crystal & space group & case & theory & remark & result \\
\hline
Ge7 S3 Se4 & #8 & neutral missing S atom (site 1 of 3), 42 atoms per supercell & PBEsol & - & calculated energy of the lowest unoccupied state relative to the highest occupied state 0.099 eV \\
Al2B2P3Sb & R3m & neutral P-on-Al antisite (3-fold site), 32-atom cell & HSE06 & - & calculated energy of the lowest unoccupied state relative to the highest occupied state 0.000 eV \\
hexagonal-diamond germanium & #194 & substitutional Co atom, on 1 of 48 sublattice sites & GFN1-xTB (tight binding) & - & calculated energy of the lowest unoccupied state relative to the highest occupied state 0.000 eV \\
Al2 As1 Sb1 & #6 & Cd replacing Al (site 5 of 6), 16.7% Cd substitution & MS-B86bl & - & calculated energy of the lowest unoccupied state relative to the highest occupied state 0.000 eV \\
Pb8 S1 Se6 Te1 & #65 & neutral missing Se atom (site 2 of 2), 32 atoms per supercell & r²SCAN-L & - & calculated energy of the lowest unoccupied state relative to the highest occupied state 0.000 eV \\
Ba3TiFe2O9 & P-3m1 & neutral Li interstitial, 30-atom cell & HSE06 & - & calculated energy of the lowest unoccupied state relative to the highest occupied state 0.000 eV; total magnetization of the cell 17 μ_B; maximum atom-resolved spin moment 3.849 μ_B \\
TaSSe & - & sheet & optB88-vdW & - & calculated energy of the lowest unoccupied state relative to the highest occupied state 0.000 eV \\
palladium diselenide & #61 & - & HSE06 & - & calculated energy of the lowest unoccupied state relative to the highest occupied state 0.000 eV \\
Al5 As3 In2 P4 & #160 & neutral missing As atom (site 1 of 3), 42 atoms per supercell & HSE06 & - & calculated energy of the lowest unoccupied state relative to the highest occupied state 0.000 eV; maximum atom-resolved spin moment 0.115 μ_B \\
CaCoC2O6 & R-3 & neutral Co vacancy, 40-atom cell & HSEsol & - & calculated energy of the lowest unoccupied state relative to the highest occupied state 0.694 eV; total magnetization of the cell 11 μ_B; maximum atom-resolved spin moment 3.201 μ_B \\
Al1 Bi1 O6 Sr2 & #87 & neutral missing O atom (6-fold site), 30 atoms per supercell & DD-r²SCANH & - & calculated energy of the lowest unoccupied state relative to the highest occupied state 1.645 eV \\
As2 In7 P2 Sb3 & #160 & Ga replacing In (site 6 of 7), 3.57% Ga substitution & PBEsol & - & calculated energy of the lowest unoccupied state relative to the highest occupied state 0.000 eV \\
Hf3Se2 & - & neutral Hf vacancy (10-fold site) in a sheet, 20-atom cell & HSE06 & - & calculated energy of the lowest unoccupied state relative to the highest occupied state 0.000 eV \\
Ga1 Li1 Si1 & #216 & Zn replacing Ga, on 1 of 16 sublattice sites & WC & - & calculated energy of the lowest unoccupied state relative to the highest occupied state 0.000 eV \\
SnSi13 & Imm2 & neutral Sn interstitial, 28-atom cell & r2SCAN & - & calculated energy of the lowest unoccupied state relative to the highest occupied state 0.000 eV \\
Al1 As1 In2 P2 & #156 & Cd replacing In (site 1 of 4), on 1 of 16 sublattice sites & HSE06 & - & calculated energy of the lowest unoccupied state relative to the highest occupied state 0.000 eV \\
Ge13 Si1 Sn2 & #156 & neutral Sn-on-Ge antisite (site 9 of 13), 48 atoms per supercell & PBEsol & - & calculated energy of the lowest unoccupied state relative to the highest occupied state 0.000 eV \\
Na4FeO3 & Cc & neutral H interstitial, 48-atom cell & DD-RSH-CAM & - & calculated energy of the lowest unoccupied state relative to the highest occupied state 1.180 eV; total magnetization of the cell 23 μ_B; maximum atom-resolved spin moment 3.810 μ_B \\
chalcopyrite zinc tin diphosphide & - & Ti replacing Zn, on 1 of 8 sublattice sites & HSE06 & - & calculated energy of the lowest unoccupied state relative to the highest occupied state 0.885 eV; total magnetization of the cell 2 μ_B; maximum atom-resolved spin moment 1.359 μ_B \\
Al1 As3 Ga1 In1 & #5 & neutral Ga-on-As antisite (next to 2 Al, 1 Ga and 1 In), 36 atoms per supercell & SCAN+rVV10 & doubtful: the moment doesn't fit the electron count, so bands are partly filled on this k-mesh & calculated energy of the lowest unoccupied state relative to the highest occupied state 0.000 eV \\
chalcopyrite cadmium tin diarsenide & - & In replacing Cd, on 1 of 8 sublattice sites & PBEsol & - & calculated energy of the lowest unoccupied state relative to the highest occupied state 0.000 eV \\
In2GaP2As & Cm & Sb substituting for P (site 2 of 4), 1 in 12 & rev-vdW-DF2 & - & calculated energy of the lowest unoccupied state relative to the highest occupied state 0.108 eV \\
silver zinc iodide & #31 & Fe replacing Zn, on 1 of 4 sublattice sites & PBEsol & - & calculated energy of the lowest unoccupied state relative to the highest occupied state 0.067 eV \\
hexagonal germanium oxide & - & Ni replacing Ge, 11.1% Ni substitution & PBEsol+U & - & calculated energy of the lowest unoccupied state relative to the highest occupied state 0.506 eV \\